DFT results

[r²SCAN+rVV10] N2H4 on bare low-quartz SiO2(0001) with siloxane bridges, non-dissociative adsorption, θ = 0.70 nm⁻² (remark: not checked against measurements): E_ads (negative for stable adsorption) = -0.40 eV
[rev-vdW-DF2//r²SCAN+rVV10] CH3 adsorbed on bare anatase TiO2(101), coverage 0.86 per nm², intact (remark: not checked against measurements; a self-trapped state could be lower; the gap nearly closes, so it's sensitive to the cell and method): E_ads (negative for stable adsorption) = -1.52 eV
[RPBE//rev-vdW-DF2] CH3CHCH2 adsorbed on the (10-12) facet of TaSi2 with Si as the terminating layer (remark: the same calculation in rev-vdW-DF2 missed its lab check): adsorption energy (negative values indicate binding) = -0.15 eV, formation energy relative to CH4(g) and H2(g) = 2.88 eV
[optB88-vdW//rev-vdW-DF2] NiCp(NO) adsorbed on Si-terminated NiSi2(111) (remark: the same calculation in rev-vdW-DF2 missed its lab check): adsorption energy (negative values indicate binding) = -1.71 eV, formation energy relative to Ni(s), CH4(g), NH3(g), H2O(g) and H2(g) = 7.42 eV
[RPBE-D3//r²SCAN+rVV10] pyridine adsorbed on Si(111), with one H on each top Si atom, non-dissociative adsorption, θ = 0.87 nm⁻² (remark: not checked against measurements): E_ads (negative for stable adsorption) = -0.31 eV
[r²SCAN+rVV10//rev-vdW-DF2] adsorbed acetylacetonato complex AlH2(acac) on Ru(0001), acac: acetylacetonate (remark: the same calculation in rev-vdW-DF2 missed its lab check): adsorption energy (negative values indicate binding) = -4.03 eV, reaction energy to form it from solid aluminum and gaseous CH4, H2O and H2 = 0.90 eV
[rev-vdW-DF2//r²SCAN+rVV10] atomic H adsorbed on hydroxylated β-Ga2O3(010), with 5.8 terminal OH and 5.8 bridging OH per nm², coverage of 0.73 nm⁻² (remark: not checked against measurements; a self-trapped state could be lower; the gap nearly closes, so it's sensitive to the cell and method): E_ads (negative for stable adsorption) = -1.89 eV, energy of adsorption from half an isolated H2 molecule = 0.54 eV
[r²SCAN+rVV10] MgCp2 adsorbed on bare NiSi(010), in the setting Pnma, whose b is the shortest axis, non-dissociative adsorption, θ = 0.89 nm⁻² (remark: not checked against measurements; partly dissociated, with a bond stretched by over 18%; the thin slab distorts; the surface is metastable, as it has a lower form; at best metastable, as a reacted form is lower in r2SCAN+rVV10): E_ads (negative for stable adsorption) = -1.73 eV
[RPBE-D3//r²SCAN+rVV10] HfCp(NMe2)3 adsorbed on hydroxylated hexagonal La2O3(0001), with 10.0 OH per nm², non-dissociative adsorption, θ = 0.83 nm⁻² (remark: not checked against measurements; one of several forms of this termination; the surface is metastable, as it has a lower form): E_ads (negative for stable adsorption) = -1.23 eV
[r²SCAN+rVV10] O2 adsorbed on the hydroxylated bixbyite Y2O3 (111) surface (3.1 bridging OH nm⁻²), non-dissociative adsorption, θ = 0.52 nm⁻² (remark: not checked against measurements; the gap nearly closes, so it's sensitive to the cell and method): E_ads (negative for stable adsorption) = -0.28 eV
[r²SCAN+rVV10] Hf(NEt2)4 adsorbed on bare TiN(100), non-dissociative adsorption, θ = 0.56 nm⁻² (remark: this method missed its lab check): E_ads (negative for stable adsorption) = -1.77 eV
[RPA@PBEsol//r²SCAN+rVV10] SiH3(NMe2) adsorbed on hydroxylated monoclinic HfO2(-111), with 2.3 terminal OH and 2.3 bridging OH per nm², non-dissociative adsorption, θ = 0.76 nm⁻² (remark: not checked against measurements): E_ads (negative for stable adsorption) = -1.19 eV
[optB88-vdW//rev-vdW-DF2] TiBr3 adsorbed on the Al-terminated (110) surface of γ-TiAl (remark: the same calculation in rev-vdW-DF2 missed its lab check): adsorption energy (negative values indicate binding) = -2.82 eV, E_f [reference phases: Ti(s), HBr(g), H2(g)] = -5.80 eV
[rev-vdW-DF2] MoCl5 on a distorted clean cubic TaN(100) surface, non-dissociative adsorption, θ = 0.65 nm⁻² (remark: the same calculation in r2SCAN+rVV10 missed its lab check; the thin slab distorts; the surface is metastable, as it has a lower form): E_ads (negative for stable adsorption) = -7.15 eV
[HSE06-D3//r²SCAN+rVV10] SiH4 on a Ge(100)-(2×1) slab whose dimers each hold one OH and one H, with all OH on the same side of the row, non-dissociative adsorption, θ = 0.78 nm⁻² (remark: not checked against measurements): E_ads (negative for stable adsorption) = -0.37 eV
[r²SCAN+rVV10] BuOH adsorbed on Co(0001), with a full layer of H in fcc hollows, non-dissociative adsorption, θ = 1.19 nm⁻² (remark: not checked against measurements): E_ads (negative for stable adsorption) = -0.51 eV
[r²SCAN+rVV10//rev-vdW-DF2] SiHBr3(ads) on hex. MoSi2(10-11) (Si-term.) (remark: the same calculation in rev-vdW-DF2 missed its lab check): adsorption energy (negative values indicate binding) = -0.52 eV, formation energy taking HBr(g), SiH4(g) and H2(g) as reference states = -2.93 eV
[rev-vdW-DF2//r²SCAN+rVV10] SiMe2(NMe2)2 adsorbed on bare AlN(10-10), non-dissociative adsorption, θ = 1.08 nm⁻² (remark: not checked against measurements; at best metastable, as a reacted form is lower in r2SCAN+rVV10): E_ads (negative for stable adsorption) = -2.32 eV
[optB88-vdW//rev-vdW-DF2] Hhfac adsorbed on Cu(111), Hhfac: hexafluoroacetylacetone (enol) (remark: the same calculation in rev-vdW-DF2 missed its lab check): adsorption energy (negative values indicate binding) = -0.66 eV, reaction energy of formation from gaseous H2O, CH4, HF and H2 = 8.88 eV
[r²SCAN+rVV10] AlHMe2 adsorbed on a free monolayer of MoS2, non-dissociative adsorption, θ = 0.72 nm⁻² (remark: not checked against measurements; counts from the monomer, though the vapour can be largely dimers): E_ads (negative for stable adsorption) = -0.58 eV
[r²SCAN+rVV10 in VASP] adsorption system of COF2 on hydroxylated Al2O3(0001) (α phase), 15.3 bridging OH nm^-2, non-dissociative adsorption, θ = 0.73 nm⁻² (remark: not checked against measurements): E_ads (negative for stable adsorption) = -0.58 eV
[RPBE-D3//r²SCAN+rVV10] EtOH adsorbed on a free sheet of graphene, non-dissociative adsorption, θ = 0.77 nm⁻²: E_ads (negative for stable adsorption) = -0.30 eV
[RPA+rSE@PBEsol//r²SCAN+rVV10] AlMe2Cl adsorbed on amorphous InGaZnO4 with 6.9 OH per nm², non-dissociative adsorption, θ = 0.86 nm⁻² (remark: not checked against measurements; one small patch, and a learned potential made the glass; counts from the monomer, though the vapour can be largely dimers; the surface is metastable, as it has a lower form; a bond of the surface opens): E_ads (negative for stable adsorption) = -2.12 eV
[optB88-vdW//rev-vdW-DF2] atomic Cl adsorbed on Al-terminated θ-CuAl2(001) precovered with 10.9 N per nm², A = 1.46 nm² (remark: the same calculation in rev-vdW-DF2 missed its lab check on clean surfaces; the surface itself rearranges; may include a further rebuilding of the surface): adsorption energy (negative values indicate binding) = -3.96 eV, ΔΔE_ads vs. clean surface (positive = weaker binding) = -0.02 eV